Simulation summary

compound & space group & case & functional & remark & result \\
\hline
MoP (molybdenum phosphide) & P-6m2, hexagonal & free-standing (11-20) nanofilm (thickness 1.78 nm), at 300 K, for charge transport in the [1-100] direction in a slab of 11 atomic planes & RPBE on rescaled r²SCAN geometries & not checked against measurements; functionals differ widely on its moments & ballistic conductance per width 8.27 G₀/nm; ballistic conductance per cross-sectional area 0.358 ×10¹⁵ S/m²; ratio to the bulk's ballistic conductance per area 0.599; ratio to the bulk's conductivity (at the same constant relaxation time) 0.264 \\
Al (aluminum) & Fm-3m, cubic & free-standing (111) nanofilm (thickness 0.69 nm), 3 atomic layers thick, top surface covered by an ordered nitrogen overlayer at 7.3 atoms nm⁻², T = 300 K, current ∥ [10-1] & r2SCAN & not checked against measurements & ballistic conductance per width (Fermi level shifted by -0.2 eV) 7.40 G₀/nm; ballistic conductance per width (Fermi level shifted by -0.1 eV) 7.28 G₀/nm; ballistic conductance per width (Fermi level shifted by +0.1 eV) 6.46 G₀/nm; ballistic conductance per width (Fermi level shifted by +0.2 eV) 6.94 G₀/nm \\
Mo (molybdenum) & Im-3m, cubic & free-standing (100) nanofilm (thickness 0.63 nm), 4 atomic layers thick, top surface covered by an ordered hydrogen overlayer at 10.1 atoms nm⁻², T = 300 K, current ∥ [001] & PBEsol on rescaled r²SCAN geometries & not checked against measurements & ballistic conductance per width 9.11 G₀/nm; ballistic conductance per cross-sectional area 1.13 ×10¹⁵ S/m²; ratio to the bulk's ballistic conductance per area 0.859; ratio to the bulk's conductivity (at the same constant relaxation time) 0.488 \\
ZrN (zirconium nitride) & Fm-3m, cubic & free-standing (100) nanofilm (thickness 0.69 nm), at 300 K, for charge transport in the [011] direction in a slab of 3 atomic planes & PBEsol + non-self-consistent spin-orbit coupling on rescaled r²SCAN geometries & not checked against measurements & ballistic conductance per width 8.77 G₀/nm; ballistic conductance per cross-sectional area 0.995 ×10¹⁵ S/m²; ratio to the bulk's ballistic conductance per area 0.873; ratio to the bulk's conductivity (at the same constant relaxation time) 0.772 \\
Pt (platinum) & Fm-3m, cubic & free-standing (100) nanofilm (thickness 0.39 nm), at 300 K, for charge transport in the [011] direction in a slab of 2 atomic planes & PBEsol + non-self-consistent spin-orbit coupling & not checked against measurements & ballistic conductance per width 6.68 G₀/nm; ballistic conductance per cross-sectional area 1.32 ×10¹⁵ S/m²; ratio to the bulk's ballistic conductance per area 0.749; ratio to the bulk's conductivity (at the same constant relaxation time) 0.522 \\
Pd2Si & P-62m & free-standing 1.12 nm thick (10-10) film, 14 atomic layers, both faces Pd-terminated and cut 0.34 Å above the next Si layer, 300 K, current along [0001] & RPBE on rescaled r²SCAN geometries & not checked against measurements & ballistic conductance per width (Fermi level shifted by -0.2 eV) 5.65 G₀/nm; ballistic conductance per width (Fermi level shifted by -0.1 eV) 4.63 G₀/nm; ballistic conductance per width (Fermi level shifted by +0.1 eV) 5.90 G₀/nm; ballistic conductance per width (Fermi level shifted by +0.2 eV) 5.64 G₀/nm \\
Cu (copper) & Fm-3m, cubic & free-standing (111) nanofilm (thickness 0.62 nm), 3 atomic layers thick, top surface covered by an ordered fluorine overlayer at 9 atoms nm⁻², T = 300 K, current ∥ [10-1] & PBEsol on rescaled r²SCAN geometries & not checked against measurements & ballistic conductance per width (Fermi level shifted by -0.2 eV) 6.03 G₀/nm; ballistic conductance per width (Fermi level shifted by -0.1 eV) 6.17 G₀/nm; ballistic conductance per width (Fermi level shifted by +0.1 eV) 6.28 G₀/nm; ballistic conductance per width (Fermi level shifted by +0.2 eV) 6.17 G₀/nm \\
Al3Sc (scandium trialuminide) & Pm-3m, cubic & free-standing (110) nanofilm (thickness 0.72 nm), 5 atomic layers, Al-terminated on both sides, ordered O adlayer of 4.2 atoms/nm² on the top surface, T = 300 K, transport along [001] & RPBE on rescaled r²SCAN geometries & not checked against measurements & ballistic conductance per width 3.25 G₀/nm; ballistic conductance per cross-sectional area 0.344 ×10¹⁵ S/m²; ratio to the bulk's ballistic conductance per area 0.600; ratio to the bulk's conductivity (at the same constant relaxation time) 0.367; ratio to the clean film's ballistic conductance (along the same crystal direction) 0.444 \\
TiSi2 (titanium disilicide) & Fddd, orthorhombic & free-standing (001) nanofilm (thickness 0.21 nm), 1 atomic layer thick, T = 300 K, transport along [1-10], axes chosen so that a < b < c & RPBE on rescaled r²SCAN geometries & not checked against measurements & ballistic conductance per width 2.85 G₀/nm; ballistic conductance per cross-sectional area 1.02 ×10¹⁵ S/m²; ratio to the bulk's ballistic conductance per area 1.67; ratio to the bulk's conductivity (at the same constant relaxation time) 1.50; share of the ballistic conductance in the majority spin channel 39 % \\
TiN (titanium nitride) & Fm-3m, cubic & free-standing (111) nanofilm (thickness 3.06 nm), 25 atomic layers thick, Ti-terminated top and bottom, current in the [1-21] direction at 300 K & r2SCAN & not checked against measurements; magnetic here, unlike the bulk, perhaps spuriously & ballistic conductance per width 27.1 G₀/nm; ballistic conductance per cross-sectional area 0.688 ×10¹⁵ S/m²; ratio to the bulk's ballistic conductance per area 0.537; ratio to the bulk's conductivity (at the same constant relaxation time) 0.352; share of the ballistic conductance in the majority spin channel 48 % \\
Au (gold) & Fm-3m, cubic & free-standing (100) nanofilm (thickness 0.41 nm), at 300 K, for charge transport in the [001] direction in a slab of 2 atomic planes & RPBE on rescaled r²SCAN geometries & not checked against measurements & ballistic conductance per width 5.35 G₀/nm; ballistic conductance per cross-sectional area 0.987 ×10¹⁵ S/m²; ratio to the bulk's ballistic conductance per area 1.18; ratio to the bulk's conductivity (at the same constant relaxation time) 1.12 \\
Ag (silver) & Fm-3m, cubic & free-standing (100) nanofilm (thickness 1.85 nm), at 300 K, for charge transport in the [001] direction in a slab of 9 atomic planes & r2SCAN & not checked against measurements & ballistic conductance per width (Fermi level shifted by -0.2 eV) 19.5 G₀/nm; ballistic conductance per width (Fermi level shifted by -0.1 eV) 19.1 G₀/nm; ballistic conductance per width (Fermi level shifted by +0.1 eV) 19.3 G₀/nm; ballistic conductance per width (Fermi level shifted by +0.2 eV) 20.0 G₀/nm \\